## tetragonal ordered Sr0.5Ca0.5NbO3 [P4/mmm]
WC results
remark: doubtful
mean density of states in a window of roughly ±0.2 eV centred on EF: 0.242 states/eV per atom

## orthorhombic Cu6GaPb [Pmm2], -1% axial strain in the [100] direction
r2SCAN results
mean density of states in a window of roughly ±0.2 eV centred on EF: 0.280 states/eV per atom

## orthorhombic ordered W0.5Mo0.5N [Pmm2], +1% axial strain in the [100] direction
LDA results
remark: doubtful: the average over energy may be far from the value at the Fermi level itself, and can even change the other way
mean density of states in a window of roughly ±0.2 eV centred on EF: 0.525 states/eV per atom

## orthorhombic Hf2TiNbN4 [Pmmm], (100) in-plane biaxial strain of +1%
RPBE results
mean density of states in a window of roughly ±0.2 eV centred on EF: 0.392 states/eV per atom